Calculated properties

Crystal & Symmetry & System & Theory & Remark & Surface energy σ [J/m2] \\
\hline
Hg4Ge23 & Pm-3n & (221) surface & r2SCAN & perhaps lowered by a distortion & 0.91 \\
Pd2(SeO3)(TeO3) & Pm & (010) surface & r²SCAN+rVV10 & - & 0.87 \\
(201)-oriented LaCu$_{16}$Hg$_7$AlSi$_7$Te$_{32}$ surface & P$\bar{4}$2m & - & r2SCAN & perhaps lowered by a distortion & 0.32 \\
(21$\bar{3}$0)-oriented BaCo$_2$Al$_9$ surface & P6/mmm & no spin & r2SCAN & - & 1.50 \\